First-principles data

gas-phase reaction SiH3(NMe2) + NH3 → SiH2(NH2)(NMe2) + H2 | PBE0-D3(BJ) (remark: not checked against measurements; the barrier from the reactants' complex may be much higher) | enthalpy of activation at 298 K (one step, relative to separated reactants) 130.2 kJ mol⁻¹ | activation entropy at 298 K and 1 bar for a single step, relative to separated reactants -157 J/(mol K)
wurtzite BeO (P63mc), F on O's site, charge +1, atom: Be with 3 O at 1.59 to 1.60 Å and 1 F at 1.80 Å, 1.8 Å from the defect | PBEsol ΔSCF on r2SCAN geometries (remark: such values missed their lab check, which had only other elements) | ΔEB(Be 1s) relative to the perfect crystal 1.33 eV
amorphous In-Ga oxide (In:Ga = 1:1), O atom (neighbours Ga at 2.02 Å (which has 5 O), In at 2.07 Å (5 O), In at 2.10 Å (5 O)), defect-free, quenched sample 1, 1 eV broadening, energy scale calibrated to ZnO's measured peak | r2SCAN with a full core hole (remark: not checked against measurements; a learned potential made the glass) | O K-edge σ_abs at peak 1 of 4 0.93 Mb | O K-edge XAS peak cross-section (peak 2 of 4) 0.57 Mb | O K-edge NEXAFS cross section at the 3rd of 4 maxima 0.72 Mb | O K-edge XAS peak cross-section (peak 4 of 4) 0.65 Mb
the reaction CH3C(C)O* → CH2C(C)O* + H* on Ru(10-15) | rev-vdW-DF2 (remark: not checked against measurements) | reaction energy for separately adsorbed reactants and products -0.35 eV
Al₅W (P6₃22), tungsten-on-aluminum antisite defect (W_Al), the 2b Al site | PBEsol + dilute-defect thermodynamics (remark: not checked against measurements) | low-temperature effective formation energy at exact stoichiometry 1.47 eV
a-InZnO (In:Zn = 1:5), O atom (bonded to 2 In and 2 Zn; 3.01 Å from the defect) at an O vacancy (charge +2; the missing O was bonded to 4 Zn; nearest metals Zn at 1.9 Å, Zn at 2.3 Å, Zn at 2.3 Å, Zn at 2.6 Å and Zn at 3.1 Å) | LAK on r2SCAN geometries (remark: such values missed their lab check; a learned potential made the glass) | nuclear quadrupole coupling constant C_Q of ¹⁷O 2.19 MHz
BN (F-43m), Cu on B's site, charge -2, no free-carrier scattering, 1e20 defects/cm³ | PBEsol (partly with r2SCAN force constants) + T-matrix and Boltzmann transport (remark: the same calculation in r2SCAN missed its lab check on dopants that give free carriers; the defect's scattering is probably a little low; from a small supercell, whose images affect the defect strongly) | κph at T = 200 K 520 W m-1 K-1 | κph at T = 400 K 297 W m-1 K-1 | κph at T = 600 K 249 W m-1 K-1
freestanding AlN thin film with (0001) orientation and 6 cation layers derived from the wurtzite structure (P63mc), 2×2 cell, with 3 × (F⁻ added on the positive face and H⁺ added on the negative face) per 33 Å² cell | r2SCAN+rVV10 (remark: not checked against measurements; sensitive to the arrangement of H; the k-mesh can miss a band edge) | ionization energy I at the face with positive polarization charge 9.29 eV | ionization energy (IE) at the face with negative polarization charge 3.91 eV | E_vac − E_CBM at the positive polar face 6.16 eV | electron affinity E_vac − EC on the side with negative bound polarization charge 0.79 eV | theoretical energy gap (counting any surface states) 3.12 eV
near-interface oxygen vacancy in a-La₂O₃/a-SiO₂, 3.1 Å into the amorphous La2O3 from interface 1, total charge +1, reaction: H in the O vacancy → the vacancy + H on a nearby anion | hybrid DFT (HSE06) (remark: one path at one site in one model; a lower spin state wasn't relaxed; not checked against measurements) | forward energy barrier 2.78 eV | barrier height for the reverse reaction 0.19 eV | reaction energy (negative = exothermic) 2.59 eV
amorphous InGaZnO₄ generated with a cooling rate of 270 K/ps, O atom (bonded to 3 Ga at 1.89 to 2.03 Å), defect-free, quenched sample 1 | HSE06 on r2SCAN geometries (remark: such values missed their lab check; a learned potential made the glass) | nuclear quadrupole coupling constant C_Q of ¹⁷O -4.42 MHz
near-interfacial V_O defect with one F atom added, a-Al₂O₃ on a-InGaZn₄O₇, 0.2 Å into the amorphous Al2O3 from interface 1 | hybrid DFT (HSE06) (remark: one site in one model) | net magnetic moment (spin only) in charge state +1 0.00 μ_B | shortest bond length of the F atom, to Al, charge state +1 1.84 Å | IAO charge on the fluorine atom (q = +1) -0.63 e
amorphous oxide with a metal composition of In:Ga:Zn = 1:2:1, In atom (neighbours O at 2.04, 2.16 and 2.16 Å; nearest metal Ga at 2.88 Å; 1.89 Å from the defect) with the most spin in its sphere at an O vacancy (charge +1; the missing O was bonded to 1 In, 1 Ga and 1 Zn; nearest metals In at 1.9 Å, Zn at 2.0 Å, Ga at 2.6 Å, Ga at 3.7 Å and Ga at 3.9 Å) | DFT (r2SCAN) (remark: not checked against measurements; a learned potential made the glass; this method's Ga and In couplings were 30 to 70% too small in two measured radicals; the isotropic part lacks core polarization; this form is never the stable one in HSE06) | isotropic part of the ¹¹⁵In hyperfine tensor 5652 MHz | ¹¹⁵In HFCC (smallest-magnitude principal component) 5546 MHz | middle eigenvalue of the In-115 hyperfine matrix (ordered by magnitude) 5547 MHz | ¹¹⁵In hyperfine interaction along the principal axis of strongest coupling 5864 MHz
a regular Al-O bond near the interface of amorphous Al2O3 on bixbyite In2O3(001), 2.0 Å into the amorphous Al2O3 from interface 2, total charge 0, reaction: Al-O + H2 → Al-H + H-O | DFT (r2SCAN) (remark: one path at one site in one model; may include a change elsewhere in the stack; an end point may not be fully relaxed; not checked against measurements) | ΔETS vs. neutral site + H₂(g) 2.42 eV | energy change from the isolated neutral site and gaseous H₂ to the final state 1.84 eV
Si-terminated bare CoSi₂(111) surface (outermost trilayer Si-Co-Si), C atom (bonded to 3 H and Si; one of 3 alike) of intact adsorbed SiMe3(NMe2), coverage 0.91 per nm² | r2SCAN ΔSCF on r2SCAN+rVV10 geometries (remark: not checked against measurements; the hole is probably overscreened in this small cell) | C 1s core-electron binding energy shift (ΔCEBE) from C with 3 H and one Si as bonded neighbours in an isolated DMATMS molecule, adsorbate-free work function added -0.09 eV | electronic relaxation component of the C 1s core-electron binding energy (CEBE) shift from C coordinated by 3 H and one Si in gas-phase N,N-dimethyltrimethylsilylamine, corrected by adding the adsorbate-free substrate's work function -1.66 eV
Ni impurity in a Σ3 [1-10](112) symmetric tilt boundary of FCC Cu, substituting for Cu, 3.19 solute atoms per nm² | DFT (r2SCAN) (remark: the solute's site lies off the boundary plane) | shortest Ni-Cu contact 2.40 Å | Q_Bader of solute Ni -0.11 e | expansion normal to the boundary relative to the clean boundary -0.02 Å
Co(0001) clean surface, reaction MoO2Cl* → MoO2* + Cl* (further dissociation; following MoO2Cl2 → MoO2Cl* + Cl*; the grafted Mo is bonded to four Co of the surface), 0.84 nm² cell | r2SCAN+rVV10 | TS bond length of the Mo–Cl bond that is cleaved 2.94 Å | lower bound on ν_imag at the transition state 88 cm⁻¹
amorphous In-Ga-Zn oxide (In:Ga:Zn = 2:2:1), O atom (neighbours Ga at 1.83 Å (which has 4 O), Ga at 1.87 Å (4 O), In at 2.32 Å (6 O)), defect-free, quenched sample 1, 1 eV broadening, energy scale calibrated to ZnO's measured peak | LAK with a full core hole on r2SCAN geometries (remark: such values missed their lab check; a learned potential made the glass) | O K-edge absorption threshold (taken at a cross-section of 0.25 Mb) 532.19 eV | O K-edge XAS centroid (528–548 eV) 538.67 eV | O K-edge XANES peak energy (peak 1 of 2) 533.7 eV | O K-edge XAS peak position (peak 2 of 2) 537.8 eV
(101)-oriented α-cristobalite SiO₂ with single ≡Si–OH groups at a surface concentration of 4.9 nm⁻², reaction BuSH → SBu* + H* (by S-H scission, opening one of the surface's Si-O bonds; BuSH = butanethiol), 1.63 nm² cell | r2SCAN+rVV10 (remark: this method missed its lab check on barriers) | transition-state energy relative to the adsorbed state 1.86 eV | ETS relative to the separated reactants 1.16 eV
amorphous oxide with a metal composition of In:Ga:Zn = 3:1:2, O atom (bonded to 1 Ga and 3 Zn at 1.92 to 2.02 Å), defect-free, quenched sample 3 | HSE06 on r2SCAN geometries (remark: such values missed their lab check; a learned potential made the glass) | nuclear quadrupole coupling constant C_Q of ¹⁷O 0.73 MHz
amorphous oxide with a metal composition of In:Ga:Zn = 1:1:4, O atom (bonded to 1 In and 3 Zn at 1.94 to 2.13 Å), defect-free, quenched sample 2 | r2SCAN with semicore states (remark: such values missed their lab check; a learned potential made the glass) | nuclear quadrupole coupling constant C_Q of ¹⁷O -2.54 MHz
Si(100)-(2×1), with one F on each dimer atom, etch step (*Si)2SiF2 → the surface without it + SiF2(g) (SiF2 leaving; once the site has reacted with 1 F2), 1.18 nm² cell | HSE06-D3(BJ)//r2SCAN+rVV10 with a ωB97M-V cluster correction (remark: r2SCAN+rVV10 missed its lab check on barriers; the saddle may be that of another motion) | activation energy Ea 2.73 eV | reverse barrier from the adsorbed products 0.16 eV | max_(i<j) (Ej − Ei) along the reaction path, including desorption 3.06 eV
single Zn atom on freestanding monolayer 1H-MoS₂ with a V_Mo defect, where it lands | r2SCAN+rVV10 | Bader effective charge of Zn, positive for electron loss 0.97 e | Zn magnetic moment (Hirshfeld) 0.05 μ_B | M_tot 2 μ_B | closest Zn–S distance 2.48 Å | closest Zn–Mo distance 3.19 Å
surface reaction Mo(NH)Cl₃(ads) → MoNCl₃(ads) + H(ads) on the Mo/N-terminated (001) plane of β-Mo₂N | harmonic transition-state theory on rev-vdW-DF2 (remark: this method missed its lab check on barriers; the program warned about an electronic state) | log10 of the forward rate coefficient in s⁻¹ at 200 °C 3.3 | log10 of the forward rate coefficient in s⁻¹ at 300 °C 5.1 | log10 of the forward rate coefficient in s⁻¹ at 400 °C 6.3
the gas-phase silylation TaF5 + SiH4 → Ta(SiH3)F4 + HF | CCSD(T)//ωB97X-D3(BJ) (remark: not checked against measurements; its basis overbinds saddles with such heavy atoms, so the barrier is probably too low) | H(TS) − H(separated reactants) at 298 K on the singlet (S = 0) surface 185.8 kJ mol⁻¹
oxidation of the Ge–Si bond in the SiGe cluster model GeHF₂-SiH₃ by HO₂⁻ in water, 3 further explicit waters, etchant at 1 mol/L, multistep oxidation | PBE0-D3(BJ)/SMD//B3LYP-D4 (remark: this method missed its lab check; the change with temperature is unreliable; ωB97M-V's barriers for Ge and SiGe are far above those from measured etch rates) | log10 of the Eyring rate constant per bond (s⁻¹) at 80 °C and 1 M etchant 4.6
NiSi(010) (clean surface, Pnma indexing, b = shortest axis), Ni atom (bonded to 8 C) of intact adsorbed NiCp2, coverage 0.89 per nm² | PBEsol ΔSCF on r2SCAN+rVV10 geometries (remark: its lab check passed, but had no case like this; the thin slab distorts; the surface is metastable, as it has a lower form; partly dissociated, with a bond stretched by over 18%; a charge-transfer final state, so the main line may lie higher; less sure for a transition metal in a compound) | nickel 2p3/2 core-electron binding energy shift (ΔCEBE) from the same level in the substrate -0.46 eV
elementary step Si₃H₈* → SiH₃SiH₂SiH₂* + H* on the Ni-terminated (100) surface of δ-Ni₂Si (axes b < a < c) | harmonic transition-state theory on r2SCAN+rVV10//rev-vdW-DF2 (remark: the same calculation in rev-vdW-DF2 missed its lab check on barriers; the barrier may be too low, as DFT didn't follow the whole path; it probably has a faster way to split) | log10 of the probability of reaction per surface impingement from the gas at 300 °C 0.0
Ge at the Σ5 (001) twist grain boundary in bcc Mo, one solute atom per 0.99 nm² | DFT (r2SCAN) (remark: not checked against measurements) | surface binding energy of the solute relative to a substitutional site in bulk Mo, negative for binding, for the site inherited from the cleaved boundary -1.91 eV
β-Si₃N₄(0001) (NH₂: 6.0 nm⁻², NH: 6.0 nm⁻²), band of the N-H stretch of weakly hydrogen-bonded NH bonded to two Si (one mode per cell) at the reacting site before the step N-MoF5* + N2H4 → N-MoF4(NHNH2)* + HF (earlier: MoF6 binds at N-H and loses F as HF; one surface proton had also moved), 1.5 nm² cell | DFT (PBEsol) (remark: such values missed their lab check in r2SCAN+rVV10) | harmonic vibrational wavenumber ν̃ 3120 cm⁻¹
anatase (TiO₂)_8 containing 3 substitutional Zr at Ti positions, one quasi-random cell, stress-free, space group P2, the ideal anatase cell's axes a ≤ b | PBEsol on r2SCAN+rVV10 geometries (remark: not checked against measurements) | mean Born dynamical charge of zirconium in the a direction 6.01 e | average Born effective charge of Zr along the b axis 6.01 e | ⟨Z*cc⟩ of Zr 5.47 e | mean Born dynamical charge of titanium in the a direction 6.17 e | average Born effective charge of Ti along the b axis 6.17 e | ⟨Z*cc⟩ of Ti 5.33 e
Al substituting for Sc at the Σ11 (113)[1-10] symmetric tilt grain boundary in L12 Al3Sc, 1.81 solute atoms per nm² | PBEsol + Landauer transport (remark: the same calculation in r2SCAN missed its lab check on pure metals' clean boundaries; may not be converged) | segregation-induced change in GB specific resistance -0.27 fΩ m² | RA 1.44 fΩ m² | mean reflection coefficient for electrons 45.4 % | conductance per area from the Landauer formula 0.3145 ×10¹⁵ S/m²
the gas-phase dissociative ionization e⁻ + SiH2F(NsBu2) → SiHF(NsBu2)⁺ + H + 2 e⁻ | r2SCAN-D4//ωB97X-D3(BJ) (remark: not checked against measurements) | thermochemical reaction threshold ΔE(0 K) 9.96 eV